BaO (P4$_{2}$/mnm), La replacing Ba, site fraction 1/16 by DFT (PBEsol) (remark: doubtful) => net spin moment of the cell 0.250 μB, largest spin moment on one atom 0.005 μB
Ga$_{3}$AlN$_{2}$As$_{2}$ (P3m1), Si replacing As (next to 1 Al and 3 Ga), site fraction 1/8 by DFT (PBEsol) => lattice constant a 3.514 Å, lattice constant c 12.12 Å, mean distance from the doped site to its 4 nearest neighbours 2.339 Å, change in volume per atom -0.806 %
TiFe$_{2}$Al (Fm$\bar{3}$m), neutral vacant Al site, 32 atoms/cell by DFT (PBEsol) => density of states within about 0.4 eV of the Fermi level 0.839 states/eV per atom, spin polarisation near the Fermi level -54.27 %, net spin moment of the cell 10.47 μB, largest spin moment on one atom 1.347 μB
HgZnSn2Sb4 (Ama2) by r2SCAN meta-GGA => energy of formation -0.02 eV per atom
L12 PtNi$_{3}$ (111) surface (Pm$\bar{3}$m), 8.3 Å slab by HSEsol (remark: doubtful) => net moment 0.87 μB per atom
Sc$_{4}$Ag$_{2}$ZnAl (R$\bar{3}$m), neutral Al on the Sc site (8-fold site), vs. pure elements, 32 atoms/cell by SevenNet-l3i5 (machine-learned potential) => defect formation energy 0.29 eV
Ba$_{4}$Sr$_{2}$N$_{3}$H$_{3}$ (C2/m) by DFT (PBEsol) => mean electronic relative permittivity 7.383, long-wavelength refractive index (mean over directions) 2.717
Sr$_{3}$Sn$_{2}$O$_{7}$ (Cmcm), As replacing O (site 1 of 4), site fraction 1/28 by r2SCAN meta-GGA => substitution energy 7.40 eV
Cs$_{2}$PdH$_{4}$ (100) surface (P4$_{2}$/mnm), 6.1 Å slab by WC => computed smallest direct gap 3.455 eV
K$_{2}$In$_{2}$AsP (P$\bar{1}$) by HSE06 hybrid DFT => mean distance from As to its 3 nearest neighbours 2.740 Å
Ga3Al3P4As2 (P3m1), neutral Al vacancy (site 3 of 3), 48-atom cell by r2SCAN meta-GGA (remark: doubtful: the moment doesn't fit the electron count, so bands are partly filled on this k-mesh) => net spin moment of the cell 1.222 μB, largest spin moment on one atom 0.381 μB
Y3Fe7Si2 (C2/m) by DFT (PBEsol) => lattice constant a 8.795 Å, lattice constant b 5.078 Å, lattice constant c 8.284 Å
Sr$_{2}$IrCu$_{3}$Ga$_{4}$ (P$\bar{4}$m2), neutral Cu on the Ga site (site 3 of 3), 30 atoms/cell by r2SCAN meta-GGA => mean outward shift of the defect site's first shell of neighbours -0.061 Å, largest shift of a host atom 0.194 Å
Na3BaCa2Sb2Bi (Amm2) by PET-OMAD-S+D3(BJ) (machine-learned potential) => transverse speed of sound in a polycrystal 2.215 km/s, elastic Debye temperature 238.6 K
B20 PdAl, Ge replacing Al, site fraction 1/16 by DFT (PBEsol) (remark: doubtful) => substitution energy 0.71 eV
TaNbN$_{2}$ (P321), neutral vacant N site (next to 3 Nb and 2 Ta), vs. pure elements, 36 atoms/cell by PET-OMat-S (machine-learned potential) => defect formation energy 2.58 eV
SrPd2ZnAl (I-4m2) by DFT (PBEsol) => energy of formation -0.60 eV per atom
La$_{4}$InTe$_{3}$ (I4/mmm), neutral interstitial In, vs. pure elements, 32 atoms/cell by DFT (PBEsol) => defect formation energy 2.55 eV
Fe$_{2}$Pt$_{3}$Al (010) surface (Cmmm), 5.8 Å slab by r2SCAN meta-GGA (remark: doubtful: it includes the strain energy of another functional's geometry) => surface energy 1.94 J/m²
HfZr$_{2}$NbN$_{4}$ (P4/mmm), Bi replacing Zr, site fraction 1/8 by HSE06 hybrid DFT => density of states within about 0.4 eV of the Fermi level 0.278 states/eV per atom
Hf$_{2}$TiSe$_{4}$Te$_{2}$ (Cm), 2D form, 1-layer-thick film by r2SCAN+D3(BJ) => work function 5.08 eV
MnFe$_{2}$Ni$_{2}$ (0001) surface (R$\bar{3}$m), 4.0 Å slab by DFT (PBEsol) => net moment 2.25 μB per atom
CoSb2-type IrN$_{2}$, Si replacing Ir, site fraction 1/12 by r2SCAN meta-GGA => lattice constant a 4.826 Å, lattice constant b 4.868 Å, lattice constant c 4.852 Å, mean distance from the doped site to its 6 nearest neighbours 1.954 Å, change in volume per atom -1.122 %
Fe$_{2}$Pd$_{6}$Au (001) surface (Fmmm), 11.7 Å slab by r2SCAN meta-GGA => net moment 0.97 μB per atom